Simulation summary

* β-Si3N4(0001) with 6.0 NH2 and 6.0 NH per nm², etch step (*N)2(*NH)SiF + HF(g) → (*N)2SiF2···*NH2 (HF adding across the Si-N back bond (to *NH); biaxially strained by -2%), 1.44 nm² cell: HSE06-D3(BJ)//r2SCAN+rVV10 with a ωB97M-V cluster correction (remark: not checked against measurements) adsorption energy E_ads before reaction (negative = exothermic) -0.73 eV
* B substituting for Si at the coincidence interface of tetragonal MoSi2(110) with Ti(0001), substituting on the most open Si site, one solute atom per 0.71 nm², matched at 4:9 surface cells, rotated by 0.1°, Ti strained by 2.8% and 2.5%: DFT (r2SCAN) (remark: not checked against measurements; an idealized interface, with no sites tried inside the Ti; a lower structure may exist; a lower, rearranged form isn't counted) energy of the segregated solute minus that of the solute on a substitutional site in bulk MoSi2 -0.09 eV
* the reaction Ru(dmpd)2* + O* → Ru(CH3C(CH)CHC(CH2)CH3)(dmpd)* + OH* on Ru(0001), dmpd: 2,4-dimethylpentadienyl: optB88-vdW//rev-vdW-DF2 (remark: this method puts whole depositions too far uphill) reaction energy at infinite separation of the adsorbed species -2.05 eV
* an O vacancy near the interface of amorphous HfO2 on monolayer MoS2, 3.0 Å into the amorphous HfO2 from interface 2, at a site bonded to 4 Hf, Fermi level at the VBM of monolayer MoS2, against O2 molecules: r2SCAN+rVV10 (remark: one site in one model; a lower electronic state wasn't relaxed; not checked against measurements) E_f (q = 0) 6.57 eV
* ordered Hf0.5Zr0.5O2 (space group No. 7), carbon-magnesium pair (C_O–Mg_Hf), an ordered alloy, in its lowest form at each charge: DFT (r2SCAN) (remark: not checked against measurements) lowest principal value of the elastic dipole tensor for q = +2, EF = E_VBM (positive = expansive) -0.4 eV, intermediate principal double-force moment of the defect (elastic dipole, positive = expansive), charge +2, Fermi level at the top of the valence band 6.5 eV, largest principal value of the elastic dipole tensor in charge state +2 with the Fermi level at the VBM (positive for lattice expansion) 11.2 eV
* gas-phase dissociation Ni(allyl)(hfac)⁺ (rearranged) → Ni(hfac)⁺ + allyl, hfac: hexafluoroacetylacetonato: ωB97M-V//ωB97X-D3(BJ) (remark: not checked against measurements) ΔE_diss(0 K) 2.52 eV
* α-quartz SiO2(10-10) at 7.6 vicinal silanol groups/nm², etch step (*O)SiF3 + H2O(g) → *OH + SiF3(OH)(g) (H2O breaking the last Si-O back bond; once the site has reacted with 2 HF), 1.31 nm² cell: HSE06-D3(BJ)//r2SCAN+rVV10 E_LUMO − E_vac of the slab (after the step, any gaseous product desorbed) -2.06 eV
* orthorhombic hafnium dioxide (HfO2) (space group No. 29), scandium-tantalum pair (Sc_Hf–Ta_Hf), charge -1, spin 1/2, about C1 symmetry, nucleus: Ta with 7 O at 1.98 to 2.33 Å, part of the defect and with the most spin: DD-PBE0 on HSE06 geometries (remark: transition-metal guests' couplings missed their lab check; the electron may be partly the host's own; the orbital term is left out, and may be large; the isotropic part lacks core polarization) dipolar hyperfine coupling constant of ¹⁸¹Ta (T in A∥ = a_iso + 2T) -76.3 MHz
* a-InGaZnO4 surface at a coverage of 6.9 OH/nm², band of the wag of CH2 bonded to C and N (mixed with the umbrella of CH3 bonded to C; 2 modes per cell) at the reacting site before the step O-H* + O-SiH2(NEt2)* → (O)2SiH2* + HNEt2 (earlier: SiH2(NEt2)2 binds at O-H and loses NEt2 as HNEt2), 1.2 nm² cell: rev-vdW-DF2 (remark: such values missed their lab check in r2SCAN+rVV10; one small patch, and a learned potential made the glass) intensity-weighted band centre (harmonic) 1358 1/cm
* α-aluminium oxide (space group No. 167), carbon-gallium pair (C_O–Ga_Al), charge +1, spin 1/2, about C1 symmetry, nucleus: Al with 5 O at 1.87 to 2.01 Å and 1 C at 1.94 Å, 1.94 Å from the atom with the most spin: DD-PBE0 on HSE06 geometries (remark: this charge is never the stable one; the isotropic part lacks core polarization) isotropic component of the aluminum-27 hyperfine interaction -33.6 MHz, b(²⁷Al) = (A∥ − A_iso)/2 0.85 MHz
* monoclinic ZrO2 (space group P21/c), Si on Zr's site next to Ta on Zr's site, charge 0, spin 1/2, about C1 symmetry, nucleus: O with 1 Si at 1.66 Å and 2 Zr at 2.14 to 2.20 Å, 1.66 Å from the atom with the most spin: hybrid DFT (HSE06) (remark: this charge is never the stable one) ¹⁷O principal hyperfine coupling constant (smallest in magnitude) -55.2 MHz, ¹⁷O A-tensor eigenvalue of intermediate magnitude -56.7 MHz, ¹⁷O principal hyperfine coupling constant (largest in magnitude) -82.2 MHz, core correction A1c to the ¹⁷O Fermi-contact hyperfine coupling 5.53 MHz
* Cu2O (space group Pn-3m), Na on Cu's site next to interstitial H, charge +1: DFT (r2SCAN) (remark: such values missed their lab check, which had only other elements) initial-state chemical shift of the copper 2p binding energy, referenced to the perfect lattice, for the atom with the higher value of 2 distinct kinds lying 4.9 Å from the centre of the defect 0.73 eV, Cu 2p EB(defective) − EB(pristine) in the initial-state picture for an atom 5.0 Å from the defect centre 0.54 eV, Cu 2p EB(defective) − EB(pristine) in the initial-state picture for an atom 6.1 Å from the defect centre 0.75 eV